Mg ad-cluster of 5 atoms on Si(111) with full H termination, one H to each top Si atom, unreacted with the surface | rev-vdW-DF2 (remark: the same calculation in r2SCAN+rVV10 missed its lab check; a larger cell may hold a lower, longer shape; rests on an intact structure that is metastable against reacting with the surface; the flat form may be barely stable, or a saddle) | energy of the heaped or upright form less the flat-lying form: -0.07 eV